Pca2₁ HfO₂ with 3.12% Ba on cation sites, compensated by vacancies on 1.56% of O sites ((111) layer under equibiaxial strain of -2%, one Hf₃₁BaO₆₃ special quasi-random cell, domain-wall-free switching with interchange of spacer and polar sublayers) was studied in DFT-PBEsol (remark: the same calculation in r2SCAN+rVV10 missed its lab check; real films switch at far lower fields), where its E_c (intrinsic, max. path slope, forward) equals 14.4 MV/cm and its theoretical intrinsic coercivity from the steepest slope of the polarization-reversal path, backward equals 9.2 MV/cm.

Ti-alloyed polar Pca2₁ HfO₂ with Ti on 6.25% of cation sites ((111)-oriented film at 0% epitaxial strain, biaxial, one Hf₃₀Ti₂O₆₄ special quasirandom structure, uniform switching through the Pbcm phase, oxygen ions passing through the cation planes) was studied in DFT (LDA) (remark: the same calculation in r2SCAN+rVV10 missed its lab check; real films switch at far lower fields), where its E_c (intrinsic, max. path slope, forward) equals 18.2 MV/cm and its theoretical intrinsic coercivity from the steepest slope of the polarization-reversal path, backward equals 18.8 MV/cm.

Within DFT (LDA), orthorhombic Pca2₁ HfO₂ ((111)-oriented film under +1% epitaxial (biaxial) strain, coherent switching by the shift-across (SA) path through Pbcm) (remark: the same calculation in r2SCAN+rVV10 missed its lab check; real films switch at far lower fields) is found to have an E_c (intrinsic, max. path slope, forward) of 19.0 MV/cm and a theoretical intrinsic coercivity from the steepest slope of the polarization-reversal path, backward of 19.0 MV/cm.

Within DFT (LDA), Ce-alloyed polar Pca2₁ ZrO₂ with Ce on 6.25% of cation sites ((111) layer under equibiaxial strain of 0%, one Zr₃₀Ce₂O₆₄ special quasi-random cell, domain-wall-free switching with interchange of spacer and polar sublayers) (remark: the same calculation in r2SCAN+rVV10 missed its lab check; real films switch at far lower fields) is found to have an E_c (intrinsic, max. path slope, forward) of 8.3 MV/cm and a theoretical intrinsic coercivity from the steepest slope of the polarization-reversal path, backward of 8.3 MV/cm.

wurtzite Al0.75Sc0.25N with La on 8.33% of the cation sites ((0001) film at +3% biaxial strain, one quasi-random Al32Sc12La4N48 cell, uniform polarization reversal through the layered hexagonal structure) was studied in DFT-r2SCAN (remark: the same calculation in r2SCAN+rVV10 missed its lab check; real films switch at far lower fields), where its E_c (intrinsic, max. path slope, forward) equals 18.3 MV/cm and its theoretical intrinsic coercivity from the steepest slope of the polarization-reversal path, backward equals 17.3 MV/cm.

Pca2₁ Hf₀.₅Zr₀.₅O₂ with 3.12% Ba on cation sites, compensated by vacancies on 1.56% of O sites (no applied stress, one quasirandom Zr₁₆Hf₁₅BaO₆₃ supercell, single-domain homogeneous reversal by way of the T phase (P4_2/nmc)) was studied in DFT-r2SCAN (remark: the same calculation in r2SCAN+rVV10 missed its lab check; real films switch at far lower fields), where its E_c (intrinsic, max. path slope, forward) equals 11.5 MV/cm and its theoretical intrinsic coercivity from the steepest slope of the polarization-reversal path, backward equals 5.3 MV/cm.

wurtzite AlN with Sc on 16.7% of the cation sites ((0001) film at -3% biaxial strain, one quasi-random Al40Sc8N48 cell, uniform polarization reversal through the layered hexagonal structure) was studied in DFT-r2SCAN (remark: the same calculation in r2SCAN+rVV10 missed its lab check; real films switch at far lower fields), where its E_c (intrinsic, max. path slope, forward) equals 45.0 MV/cm and its theoretical intrinsic coercivity from the steepest slope of the polarization-reversal path, backward equals 45.2 MV/cm.

Within DFT-r2SCAN, o-Hf₀.₇₅Zr₀.₂₅O₂ (Pca2₁, polar) with 1.56% of O sites vacant and uncompensated (zero external stress, single Hf₂₄Zr₈O₆₃ SQS cell, concerted ferroelectric switching by O migration across the cation layers via Pbcm) (remark: the same calculation in r2SCAN+rVV10 missed its lab check; real films switch at far lower fields) is found to have an E_c (intrinsic, max. path slope, forward) of 17.1 MV/cm and a theoretical intrinsic coercivity from the steepest slope of the polarization-reversal path, backward of 17.1 MV/cm.

Pca2₁ ZrO₂ with 3.12% Sr on cation sites, compensated by vacancies on 1.56% of O sites ((001) layer under equibiaxial strain of 0%, one Zr₃₁SrO₆₃ special quasi-random cell, domain-wall-free switching with interchange of spacer and polar sublayers) was studied in r2SCAN+rVV10 (remark: this method missed its lab check; real films switch at far lower fields), where its E_c (intrinsic, max. path slope, forward) equals 8.8 MV/cm and its theoretical intrinsic coercivity from the steepest slope of the polarization-reversal path, backward equals 7.2 MV/cm.

Within DFT-PBEsol, wurtzite Al0.75Sc0.25N with P on 8.33% of the anion sites (stress-free, one quasi-random Al36Sc12P4N44 cell, uniform polarization reversal through the layered hexagonal structure) (remark: the same calculation in r2SCAN+rVV10 missed its lab check; real films switch at far lower fields) is found to have an E_c (intrinsic, max. path slope, forward) of 20.1 MV/cm and a theoretical intrinsic coercivity from the steepest slope of the polarization-reversal path, backward of 18.0 MV/cm.

orthorhombic Pca2₁ Hf₀.₅Zr₀.₅O₂ ((001)-oriented film at -3% epitaxial strain, biaxial, one Hf₁₆Zr₁₆O₆₄ special quasirandom structure, uniform switching through the Pbcm phase, oxygen ions passing through the cation planes) was studied in DFT-r2SCAN (remark: the same calculation in r2SCAN+rVV10 missed its lab check; real films switch at far lower fields), where its E_c (intrinsic, max. path slope, forward) equals 19.1 MV/cm and its theoretical intrinsic coercivity from the steepest slope of the polarization-reversal path, backward equals 19.1 MV/cm.

Within DFT (LDA), polar orthorhombic (Pca21) HfO₂ with In on 3.12% of the cation sites and Ta on 3.12% of the cation sites (no applied stress, one quasirandom Hf₃₀InTaO₆₄ supercell, single-domain homogeneous reversal by way of the T phase (P4_2/nmc)) (remark: the same calculation in r2SCAN+rVV10 missed its lab check; real films switch at far lower fields) is found to have an E_c (intrinsic, max. path slope, forward) of 19.0 MV/cm and a theoretical intrinsic coercivity from the steepest slope of the polarization-reversal path, backward of 18.8 MV/cm.